PET-MAD, on a structure that it relaxed and DFT didn't run on BiRh2Te2 [P63/mmc], (0001) surface finished: O adsorption energy from a machine-learned potential (structure relaxed with the same potential) = 2.12 eV, OH adsorption energy from relaxation with a machine-learned potential = 0.95 eV, difference in adsorption energies (O minus OH) from geometry optimisation with a machine-learned force field = 1.18 eV